| compound | symmetry | method | remark | bulk modulus [GPa] |
|---|---|---|---|---|
| YBO2Se | Cmc2_1, No. 36 | SevenNet-0 (machine-learned potential) | - | 50 |
| ScAgS2 | P3m1 | DFT (r2SCAN) | - | 74 |
| CaZnPH | P6_3mc, No. 186 | DFT (PBEsol) | - | 66 |
| Ca2Pt2SiGe5 | Amm2, No. 38 | MACE-MPA-0 (machine-learned potential) | - | 78 |
| BaAuO2 | P6_3/mmc, No. 194 | MACE-MPA-0 (machine-learned potential) | - | 41 |
| MgCd4S5 | I-4, No. 82 | DFT (PBEsol) | - | 61 |
| Ti6TaCo5 | Immm, No. 71 | DFT (r2SCAN) | doubtful | 151 |
| NbW3Mo2 | P4/mmm | DFT (PBEsol) | - | 284 |
| CaLaYAg | P4mm, No. 99 | SevenNet-l3i5 (machine-learned potential) | - | 34 |
| Zr3TaPt2Ge4 | Cm, No. 8 | DFT (PBEsol) | - | 169 |
| Ta4Ru3Al | P4/mmm, No. 123 | PET-OMAD-S (machine-learned potential) | - | 213 |
| Zn2Si2PSb2As | C2, No. 5 | PET-MAD-S 1.6+D3(BJ) (machine-learned potential) | - | 66 |
| LaAgAl4Ge2 | R-3m, No. 166 | PET-OMat-S (machine-learned potential) | - | 72 |
| Ni5PtAl2 | I4/mmm, No. 139 | PET-OMat-S (machine-learned potential) | - | 189 |
| Cd4SSe3 | Amm2 | DFT (r2SCAN) | - | 54 |
| Sc2AlN3 | I4/mmm | PET-OMat-S+D3(BJ) (machine-learned potential) | - | 216 |
| Fe2PdNi6 | C2/m, No. 12 | DFT (PBEsol) | - | 218 |
| ScPtPdZn | I-4m2 | PET-OMAD-S (machine-learned potential) | - | 150 |
| CrMnAl2 | P4mm, No. 99 | PET-OMat-S (machine-learned potential) | - | 169 |
| Ag8Cu | P-31m, No. 162 | MEAM (force field) | - | 116 |
| Ag9Cu | P4/m, No. 83 | DFT (PBEsol) | - | 123 |
| V4Co3Os | Im-3m, No. 229 | DFT (PBEsol) | - | 247 |
| SrGe2Sb2 | C2/m, No. 12 | DFT (PBEsol) | - | 47 |
| MgCdTeS | Cm, No. 8 | DFT (PBEsol) | - | 47 |